Calculated properties

Formula	System	Method	Remark	Initial-state oxygen 1s core-electron binding energy minus its mean value in the film without defects [eV]	O 1s binding energy shift in the initial-state approximation, relative to the same atom without the defect [eV]
low-density amorphous InGaZnO$_{4}$ (5.53 g/cm³)	O atom (bonded to 2 Ga and 1 Zn; 2.56 Å from the defect) at an O vacancy holding two H (charge 0; as two H on metals; the missing O was bonded to 3 In and 1 Ga; nearest metals Ga at 1.9 Å, In at 2.3 Å, In at 2.4 Å, In at 2.8 Å and In at 3.6 Å)	r2SCAN meta-GGA	not checked against measurements; a learned potential made the glass; includes a lasting rearrangement of the glass; with the core hole its sign may differ	-0.01	-0.27